Simulation summary

[HSE06 on r²SCAN geometries] amorphous InGaZnO4, Zn atom (bonded to 4 O; 3.59 Å from the defect) at an O vacancy (charge 0; the missing O was bonded to 3 In and 1 Ga; nearest metals In at 1.9 Å, In at 2.0 Å, In at 2.5 Å, Ga at 2.5 Å and Ga at 2.9 Å) (remark: such values missed their lab check; a learned potential made the glass): C_Q (e²qQ/h) of ⁶⁷Zn = 23.9 MHz
[rev-vdW-DF2] Ru(10-15) with adsorbed CHC(CH)O: net charge of the adsorbed species by Bader analysis = -1.01 e, ΔWF on adsorption, 1.35 nm² per adsorbate = 0.02 eV, highest unscaled harmonic adsorbate frequency ω_max = 2965 cm^-1
[r²SCAN molecular dynamics] Si(111), with one H on each top Si atom, then modified (added H: 10.4 per nm²), recoil ejection of SiH2 from the surface, kick along the outward normal to the group SiH2 as a whole, which has 2 Si-Si bonds to the surface and whose Si lies 1.48 Å below the highest atom, 1.15 nm² cell at 0 K (remark: this method missed its lab check on differences between elements' cohesive energies; the threshold for a recoil of one of its atoms alone could be quite different): threshold recoil energy = 7.09 eV, recoil-threshold to frozen-atom-removal energy ratio = 1.32
[PBEsol on r²SCAN geometries] β-Si3N4(0001) with 6.0 NH2 and 6.0 NH per nm², then modified (NH2 replaced by Cl: 0.7 per nm²), recoil ejection of Cl from the surface, kick along the outward normal to the Cl atom, which has 1 Cl-Si bond to the surface and lies 0.48 Å below the highest atom, 1.50 nm² cell at 0 K (remark: not checked against measurements): energy required to fully detach neutral Cl without re-optimisation of any atomic positions = 5.19 eV
[HSE06-D3//r²SCAN+rVV10] MeSH adsorbed on amorphous HfO2 with 6.7 OH per nm², coverage 0.84 per nm², intact (remark: not checked against measurements; one small patch, and a learned potential made the glass): E_ads (negative for stable adsorption) = -0.95 eV
[r²SCAN+rVV10//rev-vdW-DF2] solid In(C9H19N)(C3HF6O)3 (C9H19N has SMILES CC1(C)CCCC(C)(C)N1, C3HF6O has SMILES [O-]C(C(F)(F)F)C(F)(F)F), molecular crystal, space group P21/c, 4 formula units per primitive cell (remark: the same calculation in rev-vdW-DF2 missed its lab check on differences between like compounds; melting and decomposition are ignored; a very soft mode may overstate the entropy and pressure): log₁₀[p_vap(25 °C)/Pa] = -7.9, log₁₀[p_vap(75 °C)/Pa] = -4.0, log₁₀[p_vap(125 °C)/Pa] = -1.0, log₁₀[p_vap(175 °C)/Pa] = 1.3, equilibrium sublimation temperature at p = 1 Torr = 471 K
[r²SCAN+rVV10] amorphous SiO2 surface bearing 4.1 OH groups per nm², reaction MoF6 → MoF5* + F* at a full inhibitor layer of butylphosphonic acid (bound by BuPO3H2 + OH* → PC4H10O3* + H2O; 3.4 per nm²), less one molecule per cell,, 1.45 nm² cell (remark: an unconfirmed saddle; one patch of a glass that a learned potential made; the slab has a lower form): net Bader charge of the reacting O atom at the TS = -1.55 e, net Bader charge of the reacting Si atom at the TS = 3.37 e, net Bader charge of the reacting Mo atom at the TS = 3.15 e, net Bader charge of the reacting F atom at the TS = -0.71 e
[ωB97X-D3(BJ)] gaseous Nb(NH2)3⁺, doublet, cation of: triamidoniobium: Hirshfeld charge of the niobium atom = 0.97 e, Hirshfeld q(NH2) per ligand = 0.01 e, Hirshfeld spin density on Nb = 0.99, Hirshfeld spin population of each amido (NH₂) group = 0.00
[PBEsol on r²SCAN+rVV10 geometries] rutile-phase TiO2 with 7 substitutional Ge on the Ti sublattice per 8-formula-unit supercell, one quasi-random cell, stress-free, space group Immm, the ideal rutile cell's axes a ≤ b (remark: this method missed its lab check): optical dielectric constant along the a axis = 4.59, ε∞ along b = 4.59, cc component of the high-frequency dielectric tensor ε∞ = 5.06
[LDA] layered hexagonal (held flat) ZnO with Mg on 50% of the cation sites, with the dopants confined to every second basal plane, stress-free, Zn24Mg24O48 cell (remark: not checked against measurements): relative energy with respect to the wurtzite phase = -1.3 meV per formula unit
[transition-state theory on r²SCAN+rVV10] clean Mo(110) surface, reaction Mo(NtBu)2(NMe2)2 → Mo(NtBu)(NMe2)2* + NtBu* (Mo(NtBu)2(NMe2)2 = bis(tert-butylimido)bis(dimethylamido)molybdenum) at a full inhibitor layer of ethanol (bound by EtOH → C2H5O* + ½ H2; 5.9 per nm²), 1.54 nm² cell, gas at 10 Pa (remark: not checked against measurements; a structure isn't fully relaxed; from a constrained structure, not a true saddle; the final products' energy is unknown; the inhibitors move aside, over an unknown barrier; with estimated vibrations): log10 of the net rate per site in s⁻¹ at 150 °C, ignoring competing reactions = -53.9, log10 of the net rate per site in s⁻¹ at 250 °C, ignoring competing reactions = -44.8, log10 of the net rate per site in s⁻¹ at 350 °C, ignoring competing reactions = -38.6
[r²SCAN on r²SCAN+rVV10 geometries] La in place of Hf paired with a vacancy of O at the 180° domain wall on (010) in polar orthorhombic (Pca21) HfO2, with the tetragonal pattern reversed and the polar layers in register, which is locally Pbca, charge +1, defect at (0, 0, 0) and (-0.25, -0.25, -0.25) of the non-polar parent's cell, 3-fold O site, one defect per 53 Å² of wall, wall moving with oxygen crossing the cation plane (remark: not checked against measurements): domain-wall motion barrier without the defect, for the same wall area = 0.856 eV
[DD-PBE0] interstitial H in amorphous In-Ga-Zn oxide (In:Ga:Zn = 2:1:3) (remark: a learned potential made the glass; not checked against measurements; leaves out levels buried in the valence band; some of its traps are shallow in r2SCAN, and may ionise in a larger cell): standard deviation over sites of the filled Kohn-Sham defect level (charge -1, as a hydroxyl beside two trapped electrons) = 0.48 eV
[rev-vdW-DF2 on r²SCAN+rVV10 geometries] single Cr atom on freestanding 1T-HfS2 monolayer with two S vacancies at nearest sites on opposite faces (remark: the same calculation in r2SCAN+rVV10 missed its lab check): adsorption energy at the most stable site, relative to the isolated atom (positive = bound) = 2.80 eV, saddle-point energy for permeation relative to the free atom = -1.29 eV, energy at the most stable site relative to an adatom on the pristine sheet = -0.15 eV, energy change from an adatom on the pristine sheet to the transition state for crossing the sheet = 1.36 eV
[LAK + Boltzmann transport with a constant relaxation time] PtTl2 [I4/mcm], r2SCAN structure (remark: the same calculation in r2SCAN missed its lab check on Hall coefficients for a constant mean free path; a component's sign depends on the scattering that is assumed): ordinary Hall coefficient R0 at 295 K in a weak field parallel to a (negative for electron-like carriers) = 0.687 ×10⁻¹⁰ m³/C, ordinary weak-field Hall coefficient at 295 K with the field along the c axis (negative for electron-like carriers) = -3.09 ×10⁻¹⁰ m³/C, ordinary RH at 295 K (low-field limit, directional average, negative if electron-like) = -0.573 ×10⁻¹⁰ m³/C
[ωB97X-D3(BJ)] gaseous YH(vinyl)2⁻, doublet, anion of: hydridodivinylyttrium: Hirshfeld charge of the yttrium atom = 0.10 e, q_Hirshfeld(terminal H on central Y) = -0.29 e, Hirshfeld charge on each vinyl ligand = -0.40 e, Hirshfeld spin density on Y = 0.90, unpaired spin population on the terminal H of the central Y from Hirshfeld analysis = 0.01, Hirshfeld spin population on each vinyl ligand = 0.05
[a collision-limit estimate on r²SCAN-D4//PBE0-D3(BJ)] the gas-phase reaction LaCp2(OH) → LaCp2 + OH (remark: not checked against measurements): log10 of the upper-bound first-order rate constant (s⁻¹) in the high-pressure limit at 200 °C = -39.3, log10 of the upper-bound first-order rate constant (s⁻¹) in the high-pressure limit at 300 °C = -29.6, log10 of the upper-bound first-order rate constant (s⁻¹) in the high-pressure limit at 400 °C = -22.8
[r²SCAN] 4H-carborundum [P6_3mc], Ni-for-C substitution, on the 2a site with 4 Si neighbours at a mean 1.89 Å: Bader charge on Ni for defect charge state q = +2 = -0.84 e, Bader charge on Ni for defect charge state q = +1 = -1.59 e
[r²SCAN+rVV10 on r²SCAN geometries] clean Pt(111) surface, one impact of a neutral 6.8 eV Xe atom, incident at 30° from the normal, on a line that passes 0.92 Å from Pt at the top and 1.86 Å from Pt at the top, slab at 0 K, at the moment of the greatest force on the projectile (remark: not checked against measurements; one trajectory, not a mean): potential energy U, with U = 0 for the slab at rest and the projectile infinitely far away = 3.50 eV
[HSE06-D3(BJ)//r²SCAN+rVV10] fluorinated monoclinic ZrO2(-111), with 18.0 F per nm², reaction Zr* + F* + HCl(g) → ZrCl* + HF(g) at a top Zr atom (originally bonded to already come out onto the surface, 6.4 Å from its site, and has 6 F), in a rebuilt form of the surface, 1.33 nm² cell (remark: not checked against measurements; the surface has many rebuilt forms, and lower ones may exist; the surface is metastable, as it has a lower form): energy change on ligand uptake = 0.15 eV
[r²SCAN+rVV10] TiO2:Sc,Sb (α-PbO2 type, 4 Sc_Ti + 4 Sb_Ti per 8 f.u.), lowest arrangement found, stress-free, space group P2/c (remark: not checked against measurements; the α-PbO2-type cell's phonons weren't tested): shortest crystallographic axis length = 4.775 Å, median of the lattice constants a, b and c = 5.167 Å, longest unit-cell edge = 5.641 Å, formula-unit volume = 34.76 Å^3, largest atomic shift from an ideal position = 0.14 Å
[r²SCAN] C dangling bond (backed by three Si, a C adatom over a second-layer C) near the interface of SiO2 on the polar faces of 4H-SiC, 0.4 Å into the amorphous SiO2 from interface 1, the Si face, (0001), of 4H-SiC against SiO2 (remark: one site in one model; shallow levels aren't counted): stable charge state at the VBM of 4H-SiC = 1 e, stable charge state at the CBM of 4H-SiC = 0.00 e